First-principles data

periodic stack of TiO2 and ZrO2 (101) layers sharing one rutile lattice, alternating 2 and 1 cation planes, zero stress, space group P21/c, ideal rutile axes by DFT-PBEsol (remark: the same calculation in PBEsol on the r2SCAN+rVV10 structure missed its lab check; the rutile cell can't hold a distortion that may lower it) -> optical permittivity along a 6.18, optical permittivity along b 6.42, optical permittivity along c 7.24
gaseous HfCl4(py)⁻, doublet, anion of: tetrachloro(pyridine)hafnium by ωB97X-D3(BJ) -> zero-point energy 2.528 eV
N on O's site in amorphous In-Ga-Zn oxide (In:Ga:Zn = 3:1:1), at an O site originally bonded to Ga at 1.85 Å, Ga at 1.95 Å, In at 2.16 Å by hybrid DFT (HSE06) (remark: a learned potential made the glass; not checked against measurements, and a related check on crystals missed; a single hole may be bound too weakly; one site in one model) -> transition level below conduction band (+1/0) -0.04 eV, transition level below conduction band (0/-1) -0.24 eV, transition level above valence band (+1/0) 2.03 eV, transition level above valence band (0/-1) 2.24 eV
m-hafnia, substitutional Si impurity at the Hf site, neutral charge state, relaxed off-site Si, defect density 1e20 cm^-3, orientation-averaged by HSE06 (partly with r2SCAN force constants) + T-matrix and Boltzmann transport (remark: the same calculation in r2SCAN missed its lab check; the host's anharmonic force constants fit less well than usual) -> lattice thermal conductivity at 300 K (with only the defect's mass change) 12.2 W/(m K), lattice thermal conductivity at 300 K (with only the defect's force-constant change) 9.24 W/(m K)
polar orthorhombic (Pca21) ZrO2 with La on 6.25% of the cation sites and compensating vacancies on 1.56% of the O sites, (001) film at +2% biaxial strain, one quasi-random Zr30La2O63 cell, single domain, axis 1 the long one and 3 along the polarization as counted from fluorite by r2SCAN+rVV10 (remark: not checked against measurements) -> piezoelectric constant e33 -2.23 C/m², piezoelectric constant e31 -3.02 C/m², piezoelectric constant e32 -2.25 C/m², piezoelectric constant e15 -0.64 C/m², piezoelectric constant e24 0.48 C/m²
otherwise H-covered Si(001)-2×1 with rebonded SB steps, reaction NH3(g) → NH2* + H* (dissociative adsorption) at the two atoms of the upper terrace's last dimer (bare Si and bare Si), 4.73 nm² cell by transition-state theory on RPBE//r2SCAN+rVV10 (remark: r2SCAN+rVV10 missed its lab check on barriers) -> log10 of the rate constant of crossing the barrier in s⁻¹ (from the adsorbed state, 800 °C) 10.3, log10 of the rate constant of crossing the barrier in s⁻¹ (from the adsorbed state, 1000 °C) 10.7
gaseous SnI3, name: tin triiodide by ωB97M-V//ωB97X-D3(BJ) -> I 5p share of the extra electron's orbital in the relaxed anion 55 %, Sn 5s share of the extra electron's orbital in the relaxed anion 22 %, Sn 5p share of the extra electron's orbital in the relaxed anion 21 %, root-mean-square radius of the extra electron's orbital in the relaxed anion 2.6 Å
low-density amorphous structure of InGaZnO4 at 5.53 grams per cubic centimetre, O atom (bonded to 2 Ga and 1 Zn; 3.33 Å from the defect) at an O vacancy holding one H (charge -1; as H on metal; the missing O was bonded to 1 Ga and 3 Zn; nearest metals Zn at 2.0 Å, Ga at 2.2 Å, Zn at 2.5 Å, Zn at 2.5 Å and Zn at 2.7 Å) by HSE06 on r2SCAN geometries (remark: such values missed their lab check; a learned potential made the glass; it may ionize in a larger cell; metals trap two of the electrons, and in HSE06 such forms are almost never as stable as charge +1) -> quadrupole coupling C_Q of ¹⁷O 5.67 MHz